DFT results

With mBJ, we obtain for Ni incorporated on the Te sublattice in tellurium dioxide (P212121, No. 19) (25% Ni-doped) a calculated maximum bandgap in the neighbourhood of the Fermi energy of 1.321 eV and a calculated energy gap between occupied and unoccupied states of 1.321 eV. In experiments on undoped TeO2 (amorphous), the optical gap is 3.37 eV.